Calculations on Au$_2$MgSiS$_2$Se$_2$ (space group C2, no. 5) with HSE12s (remark: doubtful: it relaxed to a cell whose proportions differ from the given one's by over 8%) yield a calculated E$_g$ of 3.2 eV.

Calculations on U2Fe2Sn (space group P4/mbm) with PBEsol+SOC yield a calculated E$_g$ of 0.0 eV.

With DFT-PBEsol, we obtain for Sn$_5$Mg$_2$S$_5$Se$_2$ (space group R3m, no. 160) (-2.4% biaxial strain in the (10-10) plane) a calculated E$_g$ of 0.0 eV.

With DFT-HSE06, we obtain for NbMoTe4 (space group P-3m1) (+1% biaxial strain in the (0001) plane) a calculated E$_g$ of 0.0 eV.